{"formula": "H/Si(100)-(2×1) at 1 ML coverage (one H on each dimerized Si)", "case": "band of the C-C stretch of CH3 bonded to C (mixed with the rock of CH3 bonded to N; rock of CH3 bonded to C; one mode per cell) at the reacting site after the step Si-H* + Hf(NEtMe)4 → Si-NEtMe* + HfH(NEtMe)3, 1.2 nm² surface cell", "xc": "rev-vdW-DF2", "remark": "the product may have lower forms", "mean length of the stretching bonds [Å]": 1.526}
{"formula": "hydroxylated (101) face of α-cristobalite SiO2 with 4.9 OH nm⁻² present as single silanols", "case": "band of the Si-O stretch of OH bonded to Hf and Si (mixed with the motion of the slab's own bonds; one mode per cell) at the reacting site after the step O-HfCl3* + H2S → O-HfCl2(SH)* + HCl (earlier: HfCl4 binds at O-H and loses Cl as HCl), 1.6 nm² surface cell", "xc": "GGA-PBEsol", "remark": "the product may have lower forms", "mean length of the stretching bonds [Å]": 1.686}
{"formula": "pristine m-HfO2(-111) surface", "case": "band of the antisymmetric Hf-O stretch of O bonded to three Hf (mixed with the skeletal bend at Hf bonded to seven O; one mode per cell) at the reacting site after the step HfCl4 → HfCl3* + Cl*, 1.3 nm² surface cell", "xc": "r2SCAN+rVV10", "remark": "the product may have lower forms", "mean length of the stretching bonds [Å]": 1.950, "Cartesian force constant between the bond's two atoms (along the bond) [eV/Å²]": 16.4, "share of the named motion in the band [%]": 54}
{"formula": "β-Si3N4(0001) functionalized with NH2 at 6.0/nm² and NH at 6.0/nm²", "case": "band of the C-H stretch of CH bonded to two C and Hf (8 modes per cell) at the reacting site after the step N-H* + Hf(MeCp)2Me(OMe) → N-Hf(MeCp)2(OMe)* + CH4, 1.5 nm² surface cell", "xc": "rev-vdW-DF2", "remark": "the product may have lower forms", "mean length of the stretching bonds [Å]": 1.089}